GLLB-SC gives carbon dioxide (P4₂/mnm, No. 136) (under 1 GPa pressure) a mean electron effective mass of 0.81 m_e.

r²SCAN+D3(BJ) predicts that β-tellurium(IV) oxide (Pbca, No. 61) (under 4 GPa pressure) has a mean electron effective mass of 0.52 m_e.

r²SCAN gives ordered Li₂ScAlSe₁.₅S₂.₅ (P1, No. 1) (remark: doubtful) a mean electron effective mass of 1.12 m_e.

r²SCAN gives cesium bromodichloride (P6₃/mmc, No. 194) (under biaxial strain of +3% in the (0001) plane) a mean electron effective mass of 2.69 m_e.